When Au3Sn (Pmmn) is calculated with PET-OMAD-S (machine-learned potential), the compression modulus is 117 GPa.